C6H18Si2Po (C2/c); HSE06+D3; volume 11.1 Å³/atom
Sn3Ta2SSe9 (P3m1); LDA; computed band gap 0.00 eV
Mg4HfSiO8 (P3m1); PBEsol; median energy of the optical transitions 10.04 eV
MgTi2TaO6 (R3), -1.6% biaxial strain in the (0001) plane; r²SCAN; strain normal to the (0001) plane 1.859 %
NiTa2Cl12 (P-1), uniaxially strained by -3.6% along [100], zero transverse strain; HSE06; largest spin moment on one atom 1.692 μB
Hf2Si2CGe3 (Cmm2); PBEsol; density of states within about 0.2 eV of the Fermi level 0.388 states/eV per atom
Sc3CoCu2 (P4/mmm); PBEsol; energy of formation -0.29 eV/atom
β-SnSe (Cmcm), uniaxially strained by +2% along [001]; r²SCAN+rVV10; lattice constant a 4.210 Å; lattice constant b 11.80 Å; lattice constant c 4.318 Å; density 6.123 g/cm³; mean distance to the nearest neighbour 2.702 Å; shortest distance from Se to its first shell of neighbours 2.702 Å; vs experiment: unstrained SnSe (orthorhombic, Pnma): density = 6.18 g/cm³
CaPb2Te3 (I4/mmm); PBE0; computed band gap 2.21 eV
Ti2Fe3Al (P4/mmm); PBEsol+DMFT; largest lasting moment of a d shell in the paramagnet 0.274 μB; largest instantaneous moment of a d shell 1.672 μB; mass enhancement of the quasiparticles 1.369
CaZnAsI (R-3m); MACE-MPA-0+D3(BJ) (machine-learned potential); volume 27.2 Å³/atom
Fe3Co2Pt6Ni (Amm2), at 3 GPa; PBEsol; computed band gap 0.00 eV